DFT results

PBEsol on rescaled r2SCAN geometries gives the H-H pair (interstitial H) in Ru in P6_3/mmc (96-site supercell, 4.25 Å apart, sharing no host neighbours, each H beside 6 Ru) (remark: not checked against measurements) a binding energy (positive if they attract) of 0.005 eV.
r2SCAN-D4//ωB97X-D3(BJ) predicts that the reaction AlCl(NH2)(g) → AlCl(g) + NH2(g) (remark: not checked against measurements) has a bond dissociation energy at 0 K of 2.65 eV.
r2SCAN with semicore states gives an O atom (bonded to 2 In and 1 Zn at 1.90 to 2.12 Å) in amorphous oxide of In and Zn in the atomic ratio 2:1 (defect-free, quenched sample 2) (remark: such values missed their lab check; a learned potential made the glass) a quadrupole coupling C_Q of ¹⁷O of 2.62 MHz.
r2SCAN+rVV10//rev-vdW-DF2 gives SiCl2(CH3)2 on Ir(111) (remark: the same calculation in rev-vdW-DF2 missed its lab check) an adsorption energy (negative if bound) of -0.76 eV and a formation energy (against CH4(g), SiH4(g), HCl(g) and H2(g)) of -2.26 eV.
PBE0-D3(BJ)//ωB97X-D3(BJ) gives the reactant complex of the gas-phase reaction HfCp2Cl2 + cyclo[OSiH2OSiH2] → Hf(OSiH2OSiH2Cl)Cp2Cl (singlet; second reactant: a molecular model of a siloxane ring of two Si; surface modeled: silica) (remark: not checked against measurements) an enthalpy at 298 K relative to the separated reactants of -50.0 kJ/mol.
ωB97X-D3(BJ) predicts that gaseous GaH2(NHMe)⁻ (doublet, anion of: dihydrido(methylamido)gallium) (remark: the ion is at best metastable) has a Ga-H distance (center to ligand) of 1.617 Å, a Ga-N distance of 1.930 Å, a H-Ga-H angle of 115 degrees, a smallest H-Ga-N angle of 108 degrees and a largest H-Ga-N angle of 109 degrees.
ωB97X-D3(BJ) predicts that gaseous BCl(OH2)⁻ (doublet, anion of: aquachloroboron) (remark: the ion is at best metastable) has a Hirshfeld charge on the B atom of -0.47 e, a Hirshfeld charge on the Cl atom of -0.32 e, a Hirshfeld charge on the aqua ligand of -0.21 e, a Hirshfeld spin population on the B atom of 0.78, a Hirshfeld spin population on the Cl atom of 0.14 and a Hirshfeld spin population on the aqua ligand of 0.08.
scalar-relativistic CCSD(T) gives an isolated neutral Be–Si atom pair (lowest electronic state found, relative to the separate atoms) (remark: not checked against measurements) an interaction energy (0.25 Å apart) of 931.2 eV, an interaction energy (0.3 Å apart) of 660.8 eV, an interaction energy (0.35 Å apart) of 476.4 eV, an interaction energy (0.4 Å apart) of 347.3 eV, an interaction energy (0.45 Å apart) of 256.2 eV and an interaction energy (0.5 Å apart) of 191.7 eV.
ωB97M(2)//PBE0-D3(BJ) gives the gas-phase reaction BCl2(NC4H8) → BCl2 + NC4H8 (NC4H8: pyrrolidino) (remark: not checked against measurements) a bond dissociation enthalpy at 298 K of 533.8 kJ/mol.
r2SCAN+rVV10 predicts that a C atom (bonded to 2 H and 2 C; one of 2 alike) of gaseous (1,3-cyclohexadiene)(methylcyclopentadienyl)iridium (Ir(MeCp)(chd)) (isolated molecule) has a shortest bond length C-H of 1.09 Å, a longest bond length C-H of 1.10 Å, a shortest bond length C-C of 1.52 Å and a longest bond length C-C of 1.53 Å.
rev-vdW-DF2 on r2SCAN+rVV10 geometries gives Bi on free-standing graphene with an O_4 divacancy (O substituting rim carbons) (remark: the same calculation in r2SCAN+rVV10 missed its lab check) a binding energy (at its deepest site, against the free atom, positive if bound) of 0.20 eV, an energy relative to the free atom (at the transition state for passing through) of 1.77 eV, an energy relative to an adatom on the pristine sheet (at its deepest site) of -0.02 eV and an energy relative to an adatom on the pristine sheet (at the transition state for passing through) of 1.95 eV.
one-shot HSE06 on r2SCAN+rVV10 orbitals and geometries gives a slab model of the tetragonal HfO2 (001) surface (P42/nmc, free-standing, 6 cation layers) (indexed on a 3.6 × 3.6 × 5.2 Å cell, with 1 H2O taken up on each face per 25 Å² cell) (remark: the same calculation in r2SCAN+rVV10 missed its lab check; the film left that phase as it relaxed, and what it became depends on the search) an energy change from the bare film (per H2O taken up, negative if favorable) of -1.950 eV.
HSE06 on r2SCAN geometries gives an O atom (bonded to 1 In and 2 Ga; 3.51 Å from the defect) at interstitial H (charge +1; as a hydroxyl; nearest metals Ga at 2.5 Å, In at 2.6 Å, Zn at 2.7 Å, Ga at 2.9 Å and Ga at 3.3 Å) in amorphous In-Ga-Zn-O (In:Ga:Zn = 1:3:2) (remark: such values missed their lab check; a learned potential made the glass) a quadrupole coupling C_Q of ¹⁷O of 5.79 MHz.
r2SCAN+rVV10 gives a 5-layer stack of MoS2 in AbA BcB AbA BaB CbC stacking (sites lettered from the bottom, anions in capitals) (remark: not checked against measurements) a mean electrostatic potential at layer 2's atoms minus layer 1's (from the bottom) of -45.9 mV, an electron transfer upward from layer 1 to layer 2 of 1.70 ×10¹² cm⁻², a mean electrostatic potential at layer 3's atoms minus layer 2's (from the bottom) of 54.5 mV, an electron transfer upward from layer 2 to layer 3 of -1.78 ×10¹² cm⁻², a mean electrostatic potential at layer 4's atoms minus layer 3's (from the bottom) of 0.7 mV and an electron transfer upward from layer 3 to layer 4 of 0.05 ×10¹² cm⁻².
PBE0-D3(BJ)//ωB97X-D3(BJ) predicts that the gas-phase dissociative electron attachment e⁻ + SnCl2(NEt2) → SnCl(NEt2) + Cl⁻ (remark: not checked against measurements) has a thermochemical threshold energy at 0 K of -1.17 eV.
r2SCAN+rVV10//rev-vdW-DF2 gives the reaction Mo((CH3)3CN)2(N(CH3)2)2* → Mo((CH3)3CN)2(CH3NCH2)(N(CH3)2)* + H* on Si-terminated hexagonal MoSi2(10-11) (remark: this method puts whole depositions too far uphill) a reaction energy (each species adsorbed separately) of -0.65 eV.
HSE06-D3(BJ)//r2SCAN+rVV10 predicts that the reaction MoOCl4 → MoOCl3* + Cl* on amorphous WO3 with 4.1 × 10¹⁴ OH/cm² (model of W native oxide) (1.46 nm² cell) (remark: not checked against measurements; one patch of a glass that a learned potential made) has a reaction energy (from the separated reactants to the adsorbed products) of -1.12 eV.
rev-vdW-DF2//r2SCAN+rVV10 gives the reaction O-H* + Ru(tmm)(CO)3 → O-Ru(CO)3(tmm·H)* (Ru(tmm)(CO)3 = tricarbonyl(trimethylenemethane)ruthenium) at a full inhibitor layer of butanethiol (bound by BuSH + OH* → C4H9S* + H2O; 5.6 per nm²), less one molecule per cell, on Cu2O(100) with 5.6 bridging OH per nm² (a model of copper's native oxide) (1.43 nm² cell) (remark: not checked against measurements; from a constrained structure, not a true saddle) a transition-state energy (relative to the separated reactants) of 4.24 eV, an activation barrier (from the adsorbed state) of 4.72 eV and a shift of the transition-state energy by the inhibitor (inhibited less uninhibited surface, each at its best site) of 3.85 eV.
r2SCAN+rVV10 gives a surface Ni atom (bonded to 6 Al and 4 Ni, and to C of the adsorbate; 0.1 Å above the adsorbate-free surface's top heavy atom) beside intact adsorbed CF2 on pristine NiAl(110) (coverage 1.08 per nm²) (remark: at best metastable, as a reacted form is lower) a shortest bond length Ni-Al of 2.51 Å, a longest bond length Ni-Al of 2.57 Å, a shortest bond length Ni-Ni of 2.93 Å, a longest bond length Ni-Ni of 2.96 Å and a bond length Ni-C (to the adsorbate) of 1.79 Å.
r2SCAN+rVV10 predicts that rock-salt ZnO doped with 58.3 at.% Mg (cation basis) (stress-free, one quasi-random Mg28Zn20O48 cell) has an effective coordination number of Zn of 6.0, a mean bond length of Zn of 2.124 Å, an effective coordination number of Mg of 6.0, a mean bond length of Mg of 2.101 Å, an effective coordination number of O of 6.0 and a mean bond length of O of 2.110 Å.
r2SCAN-D4//ωB97X-D3(BJ) gives gaseous C2F5 (name: pentafluoroethyl radical) an adiabatic ionization energy of 9.31 eV.
RPBE//rev-vdW-DF2 gives O3 adsorbed on Rh(211) (remark: the same calculation in rev-vdW-DF2 missed its lab check; some starts fell apart, so it may be short-lived) an adsorption energy (negative if bound) of -2.37 eV and a formation energy (against H2O(g) and H2(g)) of 6.19 eV.
RPBE + Boltzmann transport with electron-phonon scattering predicts that Hf2Hg in I4/mmm (remark: the same calculation in r2SCAN missed its lab check; the lattice has imaginary phonons at 295 K in one or more functionals) has a phonon-limited resistivity at 295 K (along a) of 50.1 μΩ cm, a phonon-limited resistivity at 295 K (along c) of 74.8 μΩ cm, a phonon-limited resistivity at 295 K (from the conductivity's mean over directions) of 56.3 μΩ cm and an electron mean free path at 295 K, as ρλ over the phonon-limited resistivity of 2.50 nm.
ωB97M-V//ωB97X-D3(BJ) gives the gas-phase dissociation PH(tBu)⁻ → P(tBu)⁻ + H (remark: not checked against measurements) a dissociation energy at 0 K of 3.51 eV.